DFT results

Crystal & Space group & Case & Method & Remark & Result \\
\hline
MnNi$_6$Zn & P$\bar{6}$m2, No. 187 & - & r²SCAN & - & lattice parameter a 5.028 Å; c 4.072 Å \\
BaSe$_3$ & Pc, No. 7 & Se-site Sb (site 3 of 3), 1 out of 24 & r²SCAN & doubtful & substitution energy E$_{sub}$ 1.02 eV \\
Fe$_4$Co$_4$PtNi & P4mm, No. 99 & Fe-site Cr (site 1 of 4), 1 out of 16 & r2SCAN+rVV10 & - & DOS within ~0.4 eV of E$_F$ 0.483 states/eV per atom; near-E$_F$ spin polarization -31.37 %; maximum local spin moment 3.115 μB \\
ScCoSn$_4$ & Fmmm, No. 69 & neutral Sc antisite on the Sn site (site 2 of 2), relative to the pure elements, supercell of 24 atoms & vdW-DF2 & doubtful: it includes the strain energy of another functional's geometry & formation energy -1.21 eV \\
Hg2Zn4SeTe5 & P3m1 & Sb substituting for Zn (site 1 of 4), 1 in 12 & GGA-PBEsol & doubtful & substitution energy E$_{sub}$ 2.24 eV \\
ordered ScAs$_{0.5}$Sb$_{0.5}$ & P4/mmm, No. 123 & - & GGA-PBEsol & - & bulk modulus B$_0$ 81 GPa \\
(001)-oriented Zr$_3$Au$_2$Zn$_4$ surface & C2/m, No. 12 & slab thickness = 14.0 Å & r²SCAN & - & DOS within ~0.2 eV of E$_F$ 0.650 states/eV per atom \\
LaCoNiP$_2$ & I$\bar{4}$m2, No. 119 & - & GGA-PBEsol & - & polycrystalline shear wave velocity 2.591 km s⁻¹; Debye temperature Θ$_D$ from the average sound velocity 346.8 K \\
TiS$_2$I$_2$ & C2/m, No. 12 & two-dimensional structure, N = 3 layers & rVV10 & - & computed energy band gap 0.65 eV \\
Y2BiSbO8 & Cmmm & (010) surface, 10.8 Å film & r2SCAN+rVV10 & - & surface energy γ 0.94 J/m^2 \\
GeBiTe$_3$ & P$\bar{3}$1m, No. 162 & two-dimensional structure, layer count 1 & LDA & - & computed energy band gap 0.96 eV \\
HfPd3Al2 & P-3m1 & - & HSE06 & - & DOS within ~0.4 eV of E$_F$ 0.354 states/eV per atom \\
(010)-oriented GdNbO$_4$ surface & P2/c, No. 13 & slab thickness = 10.9 Å & HSE06 & - & electron affinity χ 3.30 eV \\
BaRhPtIn$_2$ & P4/nmm, No. 129 & neutral Pt-site vacancy, supercell size: 30 atoms & HSE06 & - & DOS within ~0.4 eV of E$_F$ 0.412 states/eV per atom \\
Ca$_2$MnPt$_4$Ga$_3$ & P$\bar{4}$m2, No. 115 & neutral N interstitial defect, relative to the pure elements, supercell of 30 atoms & HSE06 & doubtful: it includes the strain energy of another functional's geometry & formation energy 1.56 eV \\
Mo$_2$As$_2$P & Imm2, No. 44 & - & PET-MAD-S 1.6 (machine-learned potential) & - & E$_f$ -0.34 eV atom⁻¹ \\